First-principles data

| crystal | space group | system | theory | absorption edge at α = 10 μm⁻¹ [eV] | reflectance (589 nm) [%] | real part of the complex refractive index at 589 nm | optical constant k at λ = 589 nm | real part of the complex refractive index at 193 nm | optical constant k at λ = 193 nm | experiment |
|---|---|---|---|---|---|---|---|---|---|---|
| wurtzstannite copper zinc tin sulphide | - | at 8 gigapascals | DFT (PBEsol) | 1.938 | 29.00 | 3.227 | 0.559 | 2.367 | 1.931 | Cu2ZnSnS4 (I-4) at ambient pressure: refractive index = 2.694 (at 1549.8 nm, 300 K, spectroscopic ellipsometry) |
| LuCuO₃ | No. 57 | - | DFT (PBEsol) | 1.277 | 33.62 | 2.292 | 1.724 | 2.132 | 0.685 | - |